Crystal, Space group, Method, avg. distance from Fe to its 8 NNs [Å], avg. distance from Co to its 8 NNs [Å]
Mn2FeCo5, C2/m, DFT (PBEsol), 2.421, 2.421